{"compound": "Ni5Pb", "space_group": "R32", "method": "GGA-PBEsol", "bulk modulus [GPa]": 185}
{"compound": "AlIn2N3", "space_group": "Imm2", "method": "GGA-PBEsol", "bulk modulus [GPa]": 155}
{"compound": "V2Nb4C3", "space_group": "P-3m1", "method": "PET-OMAD-S (machine-learned potential)", "remark": "doubtful: the cell is unstable against strain in DFT", "bulk modulus [GPa]": 197}
{"compound": "Rb2NbMnF6", "space_group": "Fm-3m", "method": "MACE-MPA-0 (machine-learned potential)", "bulk modulus [GPa]": 72}
{"compound": "Hf3In3Al2", "space_group": "P-62m", "method": "GGA-PBEsol", "bulk modulus [GPa]": 101}
{"compound": "HfTiMoCu", "space_group": "F-43m", "method": "HSE", "bulk modulus [GPa]": 157}
{"compound": "LaRu2Ga2B", "space_group": "P4/mmm", "method": "SevenNet-l3i5 (machine-learned potential)", "bulk modulus [GPa]": 123}
{"compound": "Ga2B3As3Sb2", "space_group": "Imm2", "method": "GGA-PBEsol", "bulk modulus [GPa]": 92}
{"compound": "ScAl5N6", "space_group": "P3m1", "method": "PET-MAD-S 1.6 (machine-learned potential)", "bulk modulus [GPa]": 184}
{"compound": "ZnAl2SnN4", "space_group": "I-4", "method": "PET-OMAD-S+D3(BJ) (machine-learned potential)", "bulk modulus [GPa]": 176}
{"compound": "V2AuC", "space_group": "R3m", "method": "GGA-PBEsol", "bulk modulus [GPa]": 212}
{"compound": "Al3As2Sb", "space_group": "Imm2", "method": "MACE-MPA-0+D3(BJ) (machine-learned potential)", "bulk modulus [GPa]": 77}
{"compound": "LaFe2Al", "space_group": "R-3m", "method": "PET-OMat-S (machine-learned potential)", "bulk modulus [GPa]": 75}
{"compound": "ScZn3AlO6", "space_group": "R3m", "method": "PET-MAD-S 1.6+D3(BJ) (machine-learned potential)", "bulk modulus [GPa]": 173}
{"compound": "ScZrRh2", "space_group": "Fm-3m", "method": "PET-OMAD-S (machine-learned potential)", "bulk modulus [GPa]": 156}
{"compound": "CsPOBrCl3", "space_group": "P1", "method": "GGA-PBEsol", "bulk modulus [GPa]": 7}
{"compound": "MgZrIrGa", "space_group": "F-43m", "method": "GGA-PBEsol", "bulk modulus [GPa]": 152}
{"compound": "ScRhS", "space_group": "F-43m", "method": "DFT-LDA", "bulk modulus [GPa]": 145}
{"compound": "Pb3ZnSe2Te2", "space_group": "Amm2", "method": "DFT-LDA", "bulk modulus [GPa]": 42}
{"compound": "Hf2GaB6", "space_group": "P6/mmm", "method": "GGA-PBEsol", "bulk modulus [GPa]": 201}
{"compound": "ordered Ta0.5Nb0.5C", "space_group": "R3m", "method": "SevenNet-0 (machine-learned potential)", "bulk modulus [GPa]": 285}
{"compound": "Ni2Ag3", "space_group": "R-3m", "method": "EAM (force field)", "bulk modulus [GPa]": 120}
{"compound": "Zr3Cu4Ga2", "space_group": "P-62m", "method": "HSE", "bulk modulus [GPa]": 127}
{"compound": "MgZrCuAg", "space_group": "F-43m", "method": "GGA-PBEsol", "bulk modulus [GPa]": 107}